First-principles data

| crystal | symmetry | theory | result |
|---|---|---|---|
| KCaPS4 | P21/m, No. 11 | r2SCAN+rVV10 | P–S nearest-neighbor distance 2.04 Å; Ca–S nearest-neighbor distance 2.83 Å; K–S nearest-neighbor distance 3.24 Å |
| Cs2BiInBr6 | P21/c, No. 14 | r2SCAN+rVV10 | Bi–Br nearest-neighbor distance 2.87 Å; In–Br nearest-neighbor distance 3.08 Å; Cs–Br nearest-neighbor distance 3.64 Å |
| Fr3Ca2I2Cl5 | I4/mmm | r2SCAN+rVV10 | Ca–Cl nearest-neighbor distance 2.70 Å; Ca–I nearest-neighbor distance 3.12 Å; Fr–Cl nearest-neighbor distance 3.72 Å |
| CaYAgSe2S | Cmcm, No. 63 | r²SCAN | Ag–S nearest-neighbor distance 2.54 Å; Ag–Se nearest-neighbor distance 2.59 Å; Ca–S nearest-neighbor distance 2.87 Å; Y–S nearest-neighbor distance 2.88 Å |
| ordered Hf0.5Zr0.5Mo2 | F-43m, No. 216 | r²SCAN | distance between nearest molybdenum atoms 2.68 Å; Hf–Mo nearest-neighbor distance 3.14 Å; Zr–Mo nearest-neighbor distance 3.14 Å |
| NaLi2PuBr6 | R3, No. 146 | r2SCAN+rVV10 | Li–Br nearest-neighbor distance 2.67 Å; Pu–Br nearest-neighbor distance 2.87 Å; Na–Br nearest-neighbor distance 2.88 Å |
| Tl2GeCl4F2 | C2/m | r2SCAN+rVV10 | Ge–F nearest-neighbor distance 1.79 Å; Ge–Cl nearest-neighbor distance 2.31 Å; Tl–F nearest-neighbor distance 2.92 Å |
| NiPd6Au | P4/mmm, No. 123 | r²SCAN | Ni–Pd nearest-neighbor distance 2.68 Å; distance between nearest palladium atoms 2.68 Å; Pd–Au nearest-neighbor distance 2.77 Å |
| Ba2LaGaSe5 | Cmc21, No. 36 | r2SCAN+rVV10 | Ga–Se nearest-neighbor distance 2.35 Å; La–Se nearest-neighbor distance 2.89 Å; Ba–Se nearest-neighbor distance 3.23 Å |
| SnBi2As3 | I4/mmm, No. 139 | r2SCAN+rVV10 | Sn–As nearest-neighbor distance 2.88 Å; Bi–As nearest-neighbor distance 2.94 Å |
| RbAg2FeF8 | P-1 | r2SCAN+U | Fe–F nearest-neighbor distance 1.93 Å; Ag–F nearest-neighbor distance 2.00 Å; Rb–F nearest-neighbor distance 2.67 Å |
| La2Al2GeS8 | Cmc21, No. 36 | r²SCAN | Ge–S nearest-neighbor distance 2.19 Å; Al–S nearest-neighbor distance 2.21 Å; La–S nearest-neighbor distance 2.94 Å |
| Ca5AgAl2 | I4/mcm, No. 140 | r²SCAN | distance between nearest aluminum atoms 2.66 Å; Ca–Al nearest-neighbor distance 3.19 Å; Ca–Ag nearest-neighbor distance 3.41 Å |
| LuOsB2 | Pnma, No. 62 | r²SCAN | distance between nearest boron atoms 1.77 Å; Os–B nearest-neighbor distance 2.22 Å; Lu–B nearest-neighbor distance 2.55 Å |
| Ca7Sn2GeN2 | Cmmm, No. 65 | r²SCAN | Ca–N nearest-neighbor distance 2.27 Å; distance between nearest tin atoms 3.12 Å; Ca–Ge nearest-neighbor distance 3.24 Å |
| LiSr2Si3 | Fddd, No. 70 | r²SCAN | distance between nearest silicon atoms 2.37 Å; Li–Si nearest-neighbor distance 2.55 Å; Sr–Si nearest-neighbor distance 3.24 Å |
| Nb3Al2 | P4/mbm | r²SCAN | distance between nearest aluminum atoms 2.49 Å; Nb–Al nearest-neighbor distance 2.64 Å |
| La2Y9Sc | P4/mmm, No. 123 | r²SCAN | Y–Sc nearest-neighbor distance 3.56 Å; distance between nearest yttrium atoms 3.56 Å; La–Y nearest-neighbor distance 3.60 Å |
| Cs5Se3 | I4/m, No. 87 | r2SCAN+rVV10 | distance between nearest selenium atoms 2.41 Å; distance between nearest cesium atoms 3.36 Å; Cs–Se nearest-neighbor distance 3.50 Å |
| barium tellurate (BaTeO4) | Pbcn, No. 60 | r²SCAN | Te–O nearest-neighbor distance 1.85 Å; Ba–O nearest-neighbor distance 2.66 Å |
| titanium monoaluminide (TiAl) | Cmcm, No. 63 | r²SCAN | distance between nearest aluminum atoms 2.57 Å; Ti–Al nearest-neighbor distance 2.72 Å |
| NbRuGe | P-62m | r²SCAN | Ru–Ge nearest-neighbor distance 2.49 Å; Nb–Ge nearest-neighbor distance 2.72 Å |
| KLiBaZnF6 | F-43m, No. 216 | r²SCAN | Li–F nearest-neighbor distance 2.01 Å; Zn–F nearest-neighbor distance 2.01 Å; Ba–F nearest-neighbor distance 2.84 Å; K–F nearest-neighbor distance 2.84 Å |
| RbCdI3·H2O | Cc, No. 9 | r2SCAN+rVV10 | O–H nearest-neighbor distance 0.97 Å; Cd–I nearest-neighbor distance 2.75 Å; Rb–O nearest-neighbor distance 2.87 Å |
| NbVAu | Fmm2 | r²SCAN | distance between nearest gold atoms 2.74 Å; distance between nearest niobium atoms 2.74 Å; distance between nearest vanadium atoms 2.74 Å |
| LaPdPt | Cmcm, No. 63 | r²SCAN | Pd–Pt nearest-neighbor distance 2.82 Å; La–Pd nearest-neighbor distance 2.85 Å |
| C13H13FO4S | P-1, No. 2 | r2SCAN+rVV10 | C–H nearest-neighbor distance 1.08 Å; C–O nearest-neighbor distance 1.21 Å; C–F nearest-neighbor distance 1.35 Å; distance between nearest carbon atoms 1.36 Å; O–S nearest-neighbor distance 1.51 Å |
| LiAuI2 | R-3m | r2SCAN+rVV10 | Au–I nearest-neighbor distance 2.56 Å; Li–I nearest-neighbor distance 2.93 Å |
| LiAgSn2Br6 | R3, No. 146 | r2SCAN+rVV10 | Li–Br nearest-neighbor distance 2.66 Å; Ag–Br nearest-neighbor distance 2.77 Å; Sn–Br nearest-neighbor distance 2.83 Å |
| C13H14F3NO3 | P21, No. 4 | r2SCAN+rVV10 | H–O nearest-neighbor distance 0.99 Å; H–N nearest-neighbor distance 1.02 Å; C–H nearest-neighbor distance 1.08 Å; C–O nearest-neighbor distance 1.22 Å; C–F nearest-neighbor distance 1.34 Å; distance between nearest carbon atoms 1.39 Å |
| NaPb2ScO6 | R3, No. 146 | r²SCAN | Sc–O nearest-neighbor distance 2.09 Å; Pb–O nearest-neighbor distance 2.13 Å; Na–O nearest-neighbor distance 2.28 Å |
| ZrPd7 | I4/mmm, No. 139 | r²SCAN | distance between nearest palladium atoms 2.79 Å; Zr–Pd nearest-neighbor distance 2.79 Å |